Calculated properties

Compound; Space group; Case; experimental value; Functional; Remark; Result
MoS2; P63/mmc, no. 194; nitrogen–vacancy pair moving on the sulfur sublattice, bulk 2H, q=-1, unpaired electrons: 2; -; r2SCAN; -; "migration barrier (within the (0 0 1) plane) 2.65 eV; top of the highest hop in which the guest moves 2.65 eV"
Te(100) slab; C2/m, no. 12; terminated by a half-occupied layer of Te over Te and Te; Te (hexagonal, P3121): work function = 4.95 eV; r2SCAN+rVV10; -; work function 4.72 eV
Fe2CaP2(101) slab; I4/mmm, no. 139; terminated by P over Fe; -; r2SCAN; -; tensile surface stress averaged over directions -0.1 N/m
Pb0.905Ba0.095TiO3; P4mm, no. 99; random alloy; -; r2SCAN; -; volume 13.2 Å³ per atom
HgMg3S4; Pmn21, no. 31; native sulfur interstitial (S(i)), under the most favorable growth conditions for the defect; -; r2SCAN with HSE06 band edges; further charges may be stable; formation energy with Fermi level in mid gap 1.29 eV
4H-SiC; P63mc, no. 186; tungsten on the silicon site (WSi), at (0, 0, 0), Wyckoff 2a; SiC (4H, P63mc): defect level below the conduction band = 1.45 eV (for W, deep donor (+/0), approximate optical photoionization threshold, photo-induced absorption threshold); r2SCAN with HSE06 band edges; -; "transition level above valence band (+1/0) 1.80 eV; transition level below conduction band (+1/0) 1.34 eV"
NiSO4(110) slab; Cmcm, no. 63; terminated by O over S and 2 O, from the bulk band edges; -; r2SCAN+U; -; ionization energy 10.12 eV
CuRh0.267In0.733O2; R-3m, no. 166; random alloy; -; r2SCAN; -; "mixing energy 2.9 meV/atom; interaction parameter 0.060 eV per shared site; density 6.56 g/cm³; volume above Vegard's law 0.0 %"
β-Si3N4; -; hydrogen–boron defect pair (H(i)–B(Si)); -; HSE06; -; "binding energy (positive if they attract) (B_Si(-1) + H_i(+1) → B_Si–H_i(0)) 1.20 eV; binding energy (positive if they attract) (B_Si(-1) + H_i(-1) → B_Si–H_i(-2)) -0.38 eV"
CdMg2Se3(010) slab; Cc, no. 9; terminated by MgCdSe2 over Mg2Se2, from the bulk band edges; -; r2SCAN+rVV10; -; electron affinity 4.05 eV
GaGeTe(0001) slab; R-3m, no. 166; terminated by Te over Ga, from the bulk band edges; -; r2SCAN+rVV10; -; electron affinity 3.99 eV
InMg2CuS4; I-42m, no. 121; hydrogen interstitial (H(i)); -; HSE06; -; "transition level above valence band (+1/-1) 1.68 eV; transition level below conduction band (+1/-1) 0.73 eV"